Calculated properties

A surface O atom (bonded to Si, and to Sb of the adsorbate; 0.4 Å below the adsorbate-free surface's top heavy atom) beside the adsorbed product of the step O-H* + SbCl3 → O-SbCl2* + HCl on (101) surface of α-cristobalite SiO2 with a single-silanol density of 4.9 nm⁻² (adsorption density 0.61 nm⁻²) was studied in r2SCAN+rVV10 (remark: the product may have lower forms), where its bond length O-Si equals 1.60 Å and its bond length O-Sb (to the adsorbate) equals 1.93 Å.